First-principles data

At the hybrid DFT (HSE06) level, AlBAs2 (R3m) (at 5 GPa) shows a calculated smallest direct gap of 1.481 eV.
According to LDA (VWN), orthorhombic Al2AsP (No. 26) (at 6 GPa) has a calculated smallest direct gap of 1.624 eV.